Calculated properties

HSE06+D3(BJ) run on BeSe (P-3m1) (remark: doubtful: it includes the strain energy of another functional's geometry) finished: E − E_ZB = 123.5 meV per atom
LDA run on CdO (Fm-3m) (remark: doubtful: it includes the strain energy of another functional's geometry) finished: E − E_ZB = -84.42 meV per atom
HSE03 run on wurtzite BP (remark: doubtful: it includes the strain energy of another functional's geometry) finished: E − E_ZB = 12.40 meV per atom
LDA run on tetragonal AlP (P42/mnm) finished: E − E_ZB = 75.12 meV per atom